formula, space group, case, method, remark, result
"amorphous Si3N4, surface groups: 4.3 NH2/nm² + 4.3 NH/nm²", -, "HfCl4 adsorbed on a full inhibitor layer of benzoic acid (bound by PhCOOH + NH2* → C7H5O2* + NH3; 4.3 per nm²), 1.16 nm² cell, gas at 10 Pa", transition-state theory on HSE06-D3(BJ)//r²SCAN+rVV10, not checked against measurements; one patch of a glass that a learned potential made; the slab has a lower form; with estimated vibrations, "log10 of the equilibrium fractional coverage by the intact molecule, ignoring reactions (250 °C) -8.6"
SiCl2I2/CoSi(100) with mixed Co/Si termination, -, -, rev-vdW-DF2, "this method missed its lab check on binding energies; an adsorbed state has a lower form, perhaps behind a barrier", harmonic free energy of adsorption at 10 Pa (200 °C) -0.10 eV; harmonic free energy of adsorption at 10 Pa (300 °C) 0.17 eV; harmonic free energy of adsorption at 10 Pa (400 °C) 0.43 eV
electron-impact cracking of TiCl4(CO) gas to TiCl3(CO)⁺ + Cl + 2e⁻, -, -, ωB97M-V//ωB97X-D3(BJ), not checked against measurements, thermochemical threshold energy at 0 K 11.44 eV
"native oxide of tungsten, modeled as amorphous WO3 with 4.1 OH per nm²", -, "bis(ethylcyclopentadienyl)ruthenium adsorbed on a full inhibitor layer of (dimethylamino)trimethylsilane (bound by SiMe3(NMe2) + H* → SiC3H9* + C2H7N; 2.7 per nm²), 1.46 nm² cell, gas at 10 Pa", transition-state theory on r²SCAN+rVV10, not checked against measurements; one patch of a glass that a learned potential made; with estimated vibrations, "log10 of the equilibrium fractional coverage by the intact molecule, ignoring reactions (250 °C) -8.7"
Ga dangling bond (backed by three N) with added F near the interface of SiO2 on the polar faces of GaN, -, "0.7 Å into the GaN from interface 1, the Ga face, (0001), of GaN against SiO2", HSE06 hybrid DFT, "one site in one model; the site was built around H, so may be tight; a lower structure may be missing; not checked against measurements", "passivation reaction energy (negative if exothermic) exchanging atoms with F2 molecules (Fermi level at mid-gap of GaN) -3.03 eV; passivation reaction energy (negative if exothermic) from HF, releasing 1/2 H2 (Fermi level at mid-gap of GaN) -0.13 eV"
organosilicate glass (SiCOH) with one methyl group to each Si (modelled as Si22C22O33H66), -, "reaction Si-O + H2 → Si-H + H-O of one molecule with one Si-O bond, at one 1.63 Å bond picked as typical, with the attacked Si bonded to 3 O and 1 C, and the leaving O to 2 Si at an angle of 133° to the bond", transition-state theory on r²SCAN+rVV10, not checked against measurements; the glass is a bond-switching model; no tunnelling or back reaction, "log10 of the prefactor in s⁻¹ (including the zero-point term, 25 °C) 11.0; log10 of the rate constant in s⁻¹ (once the molecule is beside the bond, 400 °C) -7.9; log10 of the rate per bond in s⁻¹ (in equilibrium with the gas at 1 bar, 400 °C) -13.7; log10 of the prefactor in s⁻¹ (including the zero-point term, 400 °C) 10.8; log10 of the rate constant in s⁻¹ (once the molecule is beside the bond, 900 °C) -0.1; log10 of the rate per bond in s⁻¹ (in equilibrium with the gas at 1 bar, 900 °C) -5.1"
molecular H2 interstitial defect in amorphous InGaO (In/Ga = 1/5), -, -, DD-PBE0, a learned potential made the glass; not checked against measurements, "standard deviation over sites beside voids of the lowest single-hop barrier (charge 0, H2 moves to another place) 0.37 eV; standard deviation over sites beside voids of the lowest single-hop barrier (charge 0, from H2 to one H on metal and a hydroxyl) 0.23 eV"
4H-SiC, "P6_3mc, #186", "C_Si-C_i associate, 4H polytype, charge +1, Cs symmetry, local vibrational mode: the 2nd highest of 7", RPBE at r²SCAN's lattice, -, harmonic wavenumber 1119 cm-1